{"formula": "Al3N2As", "sg": "P3m1", "xc": "BEEF-vdW", "formation energy from the elements [eV atom⁻¹]": -0.69}
{"formula": "Cd2HgZnSe4", "sg": "Cm", "xc": "DFT-PBEsol", "formation energy from the elements [eV atom⁻¹]": -0.49}
{"formula": "Nb2Ti2CN2", "sg": "Imm2", "xc": "optB88-vdW", "formation energy from the elements [eV atom⁻¹]": -1.28}
{"formula": "Pb3CdTe4", "sg": "P4/mmm", "xc": "r²SCAN+rVV10", "remark": "doubtful: it includes the strain energy of another functional's geometry", "formation energy from the elements [eV atom⁻¹]": -0.45}
{"formula": "ordered In0.25Ga0.75As", "sg": "Pm", "xc": "DFT-PBEsol", "formation energy from the elements [eV atom⁻¹]": -0.26}
{"formula": "K2LiF3", "sg": "C2/c", "xc": "DFT-PBEsol", "formation energy from the elements [eV atom⁻¹]": -2.69}
{"formula": "RbKN2F", "sg": "C2/m", "xc": "PET-MAD-S 1.6 (machine-learned potential)", "formation energy from the elements [eV atom⁻¹]": -1.28}
{"formula": "Y2CuAl", "sg": "Fm-3m", "xc": "LAK", "remark": "doubtful: it includes the strain energy of another functional's geometry", "formation energy from the elements [eV atom⁻¹]": -0.34}